Simulation summary

When the (010) surface of Ba2SiO2S2 in P21/m (6.1 Å film) is calculated with r2SCAN, the ionization potential is 5.32 eV.
When the (11-20) surface of Cs2KI3 in P-3m1 (10.5 Å film) is calculated with EV93, the ionization potential is 4.98 eV.
When BiCa2Sb(11-20) surface in R3m (9.8 Å thick film) is calculated with MS-B86bl, the ionization potential is 3.68 eV.
We ran SOGGA on AlCsSe2(001) surface in C2/c (11.1 Å thick film) and found that its ionization potential is 5.06 eV.
We ran HSE06 on Sr substituting for Ca in a sheet of CaHI (12.5% Sr) and found that its ionization potential is 7.19 eV.
When a nanosheet of CdI2 in R-3m (1L nanosheet) is calculated with r2SCAN+D3(BJ), the ionization potential is 6.65 eV.
When HNa2PZn(010) surface in P21/m (9.9 Å thick film) is calculated with PBEsol, the ionization potential is 4.04 eV.
When the (11-20) surface of Mg2SeTe in R-3m (12.1 Å film) is calculated with TASK, the ionization potential is 4.99 eV.
We ran PBEsol on AsGa3In2P4(100) surface in Imm2 (6.0 Å thick film) and found that its ionization potential is 5.10 eV.
When a nanosheet of MoSTe in Imm2 (2-layer) is calculated with r2SCAN+rVV10, the ionization potential is 5.15 eV.
We ran HSE06 on Mg3SSe2(100) surface in Immm (5.7 Å thick film) and found that its ionization potential is 5.12 eV.
We ran PBEsol on a film with its surfaces parallel to the (100) planes of CdCl2F2Rb2 (≈9-Å-thick layer with the outermost Cd substituted by Zn, indices in the ordered crystal's lattice basis) and found that its ionization potential is 6.01 eV.